Computed values

- V2Ru4ZnSi (P4/nmm, tetragonal), 2 + 2 superlattice: TM density of states within about 0.4 eV of the Fermi level 0.290 states/eV per atom
- Ti2Cr (I4/mmm): v2-sregTM density of states within about 0.4 eV of the Fermi level 1.599 states/eV per atom
- YSc2Pd3 (P4/mmm, tetragonal): PBEsol+SOC density of states within about 0.4 eV of the Fermi level 0.694 states/eV per atom
- AlCo2 (Fd-3m, cubic): DFT (LDA) density of states within about 0.4 eV of the Fermi level 1.323 states/eV per atom, spin polarisation near the Fermi level -29.35 %, largest spin moment on one atom 0.954 μB
- WNbSe2S2 (P-6m2, hexagonal), 2 + 2 superlattice: rSCAN density of states within about 0.4 eV of the Fermi level 0.451 states/eV per atom
- TaNbCo3Ru (P2/m), 1 + 1 superlattice: DFT-PBEsol density of states within about 0.4 eV of the Fermi level 1.419 states/eV per atom, spin polarisation near the Fermi level -1.16 %, largest spin moment on one atom 0.078 μB
- V2Cu2AlIn (P4mm), 1 + 1 superlattice: DFT-r2SCAN density of states within about 0.4 eV of the Fermi level 0.532 states/eV per atom
- Mg4RhAu2Ag (R-3m): DFT-PBEsol density of states within about 0.4 eV of the Fermi level 0.338 states/eV per atom
- OsMnSn4 (I422, tetragonal): DFT-PBEsol density of states within about 0.4 eV of the Fermi level 0.511 states/eV per atom, spin polarisation near the Fermi level -23.07 %, largest spin moment on one atom 2.659 μB
- FeNiCo6Al4 (Pmmm, orthorhombic), 2 + 2 superlattice: DFT-r2SCAN density of states within about 0.4 eV of the Fermi level 0.458 states/eV per atom, spin polarisation near the Fermi level -28.32 %, largest spin moment on one atom 2.961 μB
- MnP-type ZrTe (Pnma): DFT-HSE06 density of states within about 0.4 eV of the Fermi level 0.335 states/eV per atom
- Ba2Sr3Pt (Immm, orthorhombic): LDA (VWN) density of states within about 0.4 eV of the Fermi level 1.023 states/eV per atom
- ZrNbGa (P4/nmm, tetragonal): DFT (LDA) density of states within about 0.4 eV of the Fermi level 0.839 states/eV per atom
- NbAg (Cmme, orthorhombic): DFT (LDA) density of states within about 0.4 eV of the Fermi level 0.676 states/eV per atom
- Ti4GaCuZn6 (P2/m, monoclinic), 1 + 1 superlattice: DFT-PBEsol density of states within about 0.4 eV of the Fermi level 0.758 states/eV per atom, spin polarisation near the Fermi level -17.43 %, largest spin moment on one atom 0.882 μB
- Ca2PtRhSi2 (P21/m, monoclinic), 2 + 2 superlattice: DFT-PBEsol density of states within about 0.4 eV of the Fermi level 0.524 states/eV per atom
- Y2Fe2In (Cmmm): DFT-HSE06 density of states within about 0.4 eV of the Fermi level 0.500 states/eV per atom
- CsCl-type RuSi (Pm-3m): DFT (LDA) density of states within about 0.4 eV of the Fermi level 0.155 states/eV per atom
- Ti4Zn2ON (Amm2, orthorhombic), 1 + 1 superlattice: DFT-PBEsol density of states within about 0.4 eV of the Fermi level 0.587 states/eV per atom
- Pd2AuSn (Fm-3m, cubic): DFT-HSE06 density of states within about 0.4 eV of the Fermi level 0.305 states/eV per atom
- ordered NbMo2.5W2.5 (P2/m, monoclinic), 1 + 1 superlattice: DFT-r2SCAN density of states within about 0.4 eV of the Fermi level 0.457 states/eV per atom
- Ir3Co (I4/mmm, tetragonal): DFT-r2SCAN density of states within about 0.4 eV of the Fermi level 0.899 states/eV per atom, spin polarisation near the Fermi level -17.06 %, largest spin moment on one atom 1.916 μB
- Nb2Ru4TiAl (P4/mmm), 1 + 1 superlattice: DFT-PBEsol (remark: doubtful: the average over energy may be far from the value at the Fermi level itself, and can even change the other way) density of states within about 0.4 eV of the Fermi level 0.669 states/eV per atom
- Zr3Au2In (P4/mmm, tetragonal): AM05 density of states within about 0.4 eV of the Fermi level 0.910 states/eV per atom
- ordered Ba0.5Sr0.5Ni3 (R-3m, rhombohedral), 2 + 2 superlattice: MS-PBEl density of states within about 0.4 eV of the Fermi level 1.121 states/eV per atom, spin polarisation near the Fermi level -21.37 %, largest spin moment on one atom 0.293 μB
- YLuGe2 (Pmma, orthorhombic), 1 + 1 superlattice: HSEsol+SOC density of states within about 0.4 eV of the Fermi level 0.366 states/eV per atom
- NiCu3 (I4/mmm, tetragonal): BLYP density of states within about 0.4 eV of the Fermi level 0.471 states/eV per atom
- ZrTiMo2Mg2C2 (P3m1), 1 + 1 superlattice: DFT-HSE06 density of states within about 0.4 eV of the Fermi level 0.535 states/eV per atom
- FeB-type titanium monoboride: DFT-PBEsol density of states within about 0.4 eV of the Fermi level 0.543 states/eV per atom
- Sr2Ni4GaGe (Pmm2, orthorhombic), 1 + 1 superlattice: MS-B86bl (remark: doubtful: the average over energy may be far from the value at the Fermi level itself, and can even change the other way) density of states within about 0.4 eV of the Fermi level 0.474 states/eV per atom
- HfTiC (R3m, rhombohedral), 1 + 1 superlattice: DFT-r2SCAN density of states within about 0.4 eV of the Fermi level 0.439 states/eV per atom
- Ni2Al (I4/mcm, tetragonal): DFT-PBEsol density of states within about 0.4 eV of the Fermi level 0.754 states/eV per atom